Task: estimate the r2SCAN+SOC result for orthorhombic Hf5ZrCo6 in No. 71.
Answer: magnetocrystalline anisotropy coefficient 0.067 MJ/m³ and magnetocrystalline energy 0.013 meV per magnetic atom

Task: estimate the r2SCAN+rVV10 result for triclinic C7H5Cl2N3 in No. 2.
Answer: average Bader charge of H 0.18 e

Q: What does r2SCAN+SOC give for orthorhombic Lu3BC3 in No. 63 (remark: The undoped crystal's own electrons and holes change the coefficient by 10 μV/K or more up to 10²¹ per cm³ at 300 K, up to 10²¹ at 600 K and up to 10²¹ at 900 K, and the second set's often at heavier doping and lower temperature too. Those values, of which some even have their sign reversed, hang on the overlap, and on giving electrons and holes the same relaxation time. r2SCAN can close a real gap)?
A: The S_undoped(300 K) with DOS scattering is 1 uV/K and the S_undoped(600 K) with DOS scattering is 7 uV/K.

Q: What does r²SCAN give for BiP4O12 in C2/c?
A: The electron density-of-states effective mass is 8.5 mₑ, the 300 K effective density of conduction-band states NC is 6.2e+20 per cm³, the separation between the lowest conduction band and the next one of the same spin is 0.00 eV, the valence-band hole effective mass is 13 mₑ, the mh* (DOS) is 6.2 mₑ and the hole effective density of states (Nv) at room temperature is 3.9e+20 per cm³.

Task: estimate the r²SCAN result for tetragonal Ti4TaMn5 in No. 123.
Answer: width of the magnon spectrum 534 meV

Task: estimate the r2SCAN+rVV10 with HSE06 band edges result for interstitial Sr in SrCa3Te4 in Cmmm (in the growth that favours it most) (remark: further charges may be stable).
Answer: defect formation energy E^f for a mid-gap Fermi level 1.63 eV

Q: What does r2SCAN+rVV10 with HSE06 band edges give for Bi12GeO20(110) on an AlInP2(112) [zincblende (110)] substrate (remark: this method missed its lab check)?
A: The conduction-band offset (Bi12GeO20 minus AlInP2) is 0.03 eV.

Task: estimate the GW (G0W0@r2SCAN) result for UB2O6 in C2/c.
Answer: calculated band gap Eg 5.5 eV

Q: What does r²SCAN give for Sc5Cu4Au in P4/mmm?
A: The principal EFG component Vzz at the Au site is -11.5 ×10²¹ V/m², the quadrupole asymmetry parameter for gold is 0.00, the magnitude of the Au quadrupole coupling constant is 152 MHz and the highest Au NQR frequency is 75.8 MHz.

Task: estimate the r²SCAN result for recoil-free γ-ray resonance absorption by gold-197 in monoclinic La2AuSn in No. 11.
Answer: nuclear quadrupole splitting of Au 3.10 mm/s, principal EFG component Vzz at the Au site 28.1 ×10²¹ V/m² and quadrupole asymmetry parameter for gold 0.50

Task: estimate the r²SCAN result for recoil-free γ-ray resonance absorption by iridium-193 in tetragonal YIrPtGe2 in No. 129.
Answer: nuclear quadrupole splitting of Ir 0.69 mm/s, principal EFG component Vzz at the Ir site 4.50 ×10²¹ V/m² and quadrupole asymmetry parameter for iridium 0.00

Q: What does r2SCAN with HSE06 band edges give for Sb on Te's site in BaTeO3 in P21/m (in the growth that favours it most) (remark: further charges may be stable)?
A: The formation energy (charge +1, Fermi level at VBM) is -0.23 eV.